{"formula": "methylated amorphous SiO2 with 2.8 Si-CH3/nm² and 1.4 OH/nm² (model of SiOCH)", "case": "reaction [C4H12NSi]* + Ru(cymene)(chd) → [C4H12NSi]Ru(cymene)* + chd (Ru(cymene)(chd) = (1,3-cyclohexadiene)(p-cymene)ruthenium) at a full inhibitor layer of bis(dimethylamino)dimethylsilane (bound by SiMe2(NMe2)2 + H* → SiC4H12N* + C2H7N; 0.7 per nm²), in-plane cell area 1.45 nm², pressure of the gas 10 Pa", "xc": "transition-state theory on ωB97M-V//r²SCAN+rVV10", "remark": "not checked against measurements; from a constrained structure, not a true saddle; one patch of a glass that a learned potential made; the products lie above the transition state; the slab may have a lower form; the top may be a constrained point on the way into the layer; with estimated vibrations", "common logarithm of the net per-site reaction rate in s⁻¹ at 150 °C, competition from other reactions ignored": -23.6, "common logarithm of the net per-site reaction rate in s⁻¹ at 250 °C, competition from other reactions ignored": -19.1, "common logarithm of the net per-site reaction rate in s⁻¹ at 350 °C, competition from other reactions ignored": -16.2}